Simulation summary

trigonal V2N (vanadium nitride) (#162), C(i) defect, another low site, C takes a site of N and pushes that atom out, C next to 6 V, host N displaced off the lattice sites, 0.02 Å from the nearest ideal N site by PBEsol on rescaled r2SCAN geometries (remark: not checked against measurements; the lowest interstitial has a host atom off its site, which may take a high barrier to reach) → energy above the r2SCAN ground-state configuration (C coordinated by 6 V and 1 N, host N displaced from its lattice position, ZPE not included) 0.20 eV
NiSi2 (Fm-3m), interstitial H, another low site, H next to 1 Ni and 2 Si, 1.39 Å from the nearest ideal Si site by PBEsol on rescaled r2SCAN geometries (remark: not checked against measurements) → E − E_ref (no ZPE, ref. = most stable site in r2SCAN, with H adjacent to 8 Si + 6 Ni) 0.33 eV